First-principles data

formula; space group; system; method; remark; result
ordered Hf0.5Zr0.5; No. 166; neutral missing hafnium atom (V(Hf)), 32-atom cell; DFT-PBE; -; D(E) averaged from about 0.4 eV below to about 0.4 eV above E_F 1.364 states/eV per atom
TiO; Pm-3m; F substituting for O, 1 in 12; GFN1-xTB (tight binding); -; D(E) averaged from about 0.4 eV below to about 0.4 eV above E_F 1.484 states/eV per atom
ThTiB4; No. 65; carbon on the boron site (C(B)) (site 2 of 3), 12.5% C; TPSS; -; D(E) averaged from about 0.4 eV below to about 0.4 eV above E_F 0.264 states/eV per atom
TiSnSSe3; Pm; -; DFT (LDA); -; D(E) averaged from about 0.4 eV below to about 0.4 eV above E_F 0.319 states/eV per atom
NbV3O8; No. 25; nitrogen on the oxygen site (N(O)) (site 1 of 6), 6.25% N; DFT-PBEsol; -; "D(E) averaged from about 0.4 eV below to about 0.4 eV above E_F 0.363 states/eV per atom; spin polarization near the Fermi level 55.94 %; net spin magnetisation per cell 6.561 μB; maximum spin magnetic moment on a single atom 0.818 μB"
Au3Mg2; P-3m1; Pb substituting for Mg, 25% Pb; LAK; -; D(E) averaged from about 0.4 eV below to about 0.4 eV above E_F 0.342 states/eV per atom
Ni3Cu3Al2; No. 115; neutral missing aluminum atom (V(Al)), 32-atom cell; DFT-r2SCAN; -; D(E) averaged from about 0.4 eV below to about 0.4 eV above E_F 0.385 states/eV per atom
YRe2SiC; No. 63; -; revTPSS; -; D(E) averaged from about 0.4 eV below to about 0.4 eV above E_F 0.503 states/eV per atom
NbMoSe4; P-6m2; neutral Se vacancy (next to 3 Mo), 24-atom cell; DFT (LDA); -; D(E) averaged from about 0.4 eV below to about 0.4 eV above E_F 0.530 states/eV per atom
Ti8Al2C3N3; No. 156; -; rSCAN; -; D(E) averaged from about 0.4 eV below to about 0.4 eV above E_F 0.411 states/eV per atom
TaMoS4; No. 187; indium on the molybdenum site (In(Mo)), 1 in 4; PBE+D3(BJ); -; D(E) averaged from about 0.4 eV below to about 0.4 eV above E_F 0.588 states/eV per atom
molybdenum(VI) oxide (MoO3); No. 166; -; DFT-PBE; doubtful; D(E) averaged from about 0.4 eV below to about 0.4 eV above E_F 0.188 states/eV per atom
C15 HfZn2; Fd-3m; -; DFT-PBE; doubtful; D(E) averaged from about 0.4 eV below to about 0.4 eV above E_F 0.910 states/eV per atom
ordered Hf0.5Zr0.5TaSe4; No. 10; arsenic on the selenium site (As(Se)) (next to 2 Hf and 1 Ta), 12.5% As; DFT-r2SCAN; -; D(E) averaged from about 0.4 eV below to about 0.4 eV above E_F 0.302 states/eV per atom
SrCu2As2; No. 164; sulfur on the arsenic site (S(As)), 16.7% S; DFT (LDA); -; D(E) averaged from about 0.4 eV below to about 0.4 eV above E_F 0.608 states/eV per atom
C15 ZrMn2; -; neutral manganese on the zirconium site (Mn(Zr)), 24-atom cell; DFT-PBEsol; doubtful; "D(E) averaged from about 0.4 eV below to about 0.4 eV above E_F 1.284 states/eV per atom; net spin magnetisation per cell 13.84 μB"
Ga2NAs; R3m; -; rSCAN; -; D(E) averaged from about 0.4 eV below to about 0.4 eV above E_F 0.116 states/eV per atom
MoGeSi; No. 107; lead on the germanium site (Pb(Ge)), 1 in 9; DFT-PBE; -; D(E) averaged from about 0.4 eV below to about 0.4 eV above E_F 0.208 states/eV per atom
niobium gallium carbide MAX phase; No. 194; -; PW91; -; D(E) averaged from about 0.4 eV below to about 0.4 eV above E_F 0.414 states/eV per atom
L12 AgAu3; -; -; DFT-r2SCAN; -; "D(E) averaged from about 0.4 eV below to about 0.4 eV above E_F 0.264 states/eV per atom; arithmetic mean of the Voigt and Reuss shear moduli 24.00 GPa; aggregate Young's modulus Y (VRH) 68.15 GPa; maximum phonon frequency at Γ (simulation cell) 149.1 cm⁻¹; enthalpy of mixing ΔH_mix with respect to pure Fm-3m silver and Fm-3m gold -58.19 meV per atom; polycrystalline Poisson's ratio ν (Hill average) 0.419"
Mo3Al3SiGe2; No. 5; -; DFT-PBEsol; -; "D(E) averaged from about 0.4 eV below to about 0.4 eV above E_F 0.466 states/eV per atom; mixing energy relative to MoAlGe and MoAlSi in the P3212 structure 2.537 meV per atom"
NbWS3Se; No. 156; neutral missing selenium atom (V(Se)), 24-atom cell; DFT-r2SCAN; -; D(E) averaged from about 0.4 eV below to about 0.4 eV above E_F 0.247 states/eV per atom
IrRh4Al5; No. 83; gallium on the aluminum site (Ga(Al)) (next to 8 Rh), 1 in 15; DFT-PBEsol; doubtful; D(E) averaged from about 0.4 eV below to about 0.4 eV above E_F 0.282 states/eV per atom
Si2CGe; No. 156; neutral carbon self-interstitial (C(i)), 32-atom cell; DFT-PBEsol; -; D(E) averaged from about 0.4 eV below to about 0.4 eV above E_F 0.210 states/eV per atom